Ba$_3$SbBO$_3$ (space group No. 194) was studied in strained cells' levels (r²SCAN, without spin-orbit coupling), where its deformation potential constant for holes equals 2.0 eV.
CdGaSbS (space group R3m) was studied in strained cells' levels (r²SCAN, without spin-orbit coupling), where its deformation potential constant for holes equals 3.2 eV.
KInTe2 (space group I4/mcm) was studied in strained cells' levels (r²SCAN, without spin-orbit coupling), where its deformation potential constant for holes equals 1.1 eV.
Within strained cells' levels (r²SCAN, without spin-orbit coupling), Cd$_4$TeS$_3$ (space group No. 31) is found to have a deformation potential constant for holes of 1.6 eV.
orthorhombic germanium selenide (temperature: 600, bands: hse06, carriers: holes, doping: 19) was studied in strained cells' levels (r²SCAN, without spin-orbit coupling), where its deformation potential constant for holes equals 3.4 eV.
Bi$_2$Si$_3$O$_9$ (space group No. 176) was studied in strained cells' levels (r²SCAN, without spin-orbit coupling), where its deformation potential constant for holes equals 2.8 eV.
Within strained cells' levels (r²SCAN, without spin-orbit coupling), CdBeSi$_2$As$_4$ (space group No. 82) is found to have a deformation potential constant for holes of 2.4 eV.
Within strained cells' levels (r²SCAN, without spin-orbit coupling), BiRhSe (bismuth rhodium selenide) (space group No. 198) (temperature: 600, bands: hse06, carriers: holes, doping: 19) is found to have a deformation potential constant for holes of 1.8 eV.
YSc$_2$N$_3$ (yttrium scandium nitride) (space group No. 164) was studied in strained cells' levels (r²SCAN, without spin-orbit coupling), where its deformation potential constant for holes equals 3.3 eV.
AlCdSbS (space group No. 31) (temperature: 300, bands: hse06, carriers: holes, doping: 19) was studied in strained cells' levels (r²SCAN, without spin-orbit coupling), where its deformation potential constant for holes equals 3.3 eV.
Within strained cells' levels (r²SCAN, without spin-orbit coupling), Cd5TeSe4 (space group P3m1) is found to have a deformation potential constant for holes of 2.9 eV.
Au$_4$SiO$_4$ (space group No. 86) was studied in strained cells' levels (r²SCAN, without spin-orbit coupling), where its deformation potential constant for holes equals 2.8 eV.
Within strained cells' levels (r²SCAN, without spin-orbit coupling), InAl$_4$Sb$_5$ (indium aluminum antimonide) (space group No. 44) is found to have a deformation potential constant for holes of 3.3 eV.
chalcopyrite CuAlS2 (space group I-42d) was studied in strained cells' levels (r²SCAN, without spin-orbit coupling), where its deformation potential constant for holes equals 0.4 eV.
Within strained cells' levels (r²SCAN, without spin-orbit coupling), BaH2 (space group Pnma) is found to have a deformation potential constant for holes of 2.1 eV.
AgAl$_5$Te$_8$ (silver aluminum telluride) (space group No. 111) was studied in strained cells' levels (r²SCAN, without spin-orbit coupling), where its deformation potential constant for holes equals 2.2 eV.
half-Heusler lithium zinc arsenide (space group No. 216) was studied in strained cells' levels (r²SCAN, without spin-orbit coupling), where its deformation potential constant for holes equals 1.8 eV.
RbNaTe (space group P4/nmm) was studied in strained cells' levels (r²SCAN, without spin-orbit coupling), where its deformation potential constant for holes equals 1.9 eV.
CdZn$_3$S$_4$ (cadmium zinc sulfide) (space group No. 31) (temperature: 600, bands: hse06, carriers: holes, doping: 19) was studied in strained cells' levels (r²SCAN, without spin-orbit coupling), where its deformation potential constant for holes equals 1.8 eV.
Within strained cells' levels (r²SCAN, without spin-orbit coupling), Ag$_2$InAlO$_4$ (silver indium aluminum oxide) (space group No. 164) is found to have a deformation potential constant for holes of 3.5 eV.
ScNbNi2Pb2 (space group R3m) was studied in strained cells' levels (r²SCAN, without spin-orbit coupling), where its deformation potential constant for holes equals 2.1 eV.
Ba$_5$B$_3$O$_9$CN (space group No. 20) was studied in strained cells' levels (r²SCAN, without spin-orbit coupling), where its deformation potential constant for holes equals 1.6 eV.
Within strained cells' levels (r²SCAN, without spin-orbit coupling), InZnPS (space group No. 160) is found to have a deformation potential constant for holes of 3.2 eV.
AgZn$_3$InS$_5$ (silver zinc indium sulfide) (space group No. 1) was studied in strained cells' levels (r²SCAN, without spin-orbit coupling), where its deformation potential constant for holes equals 2.1 eV.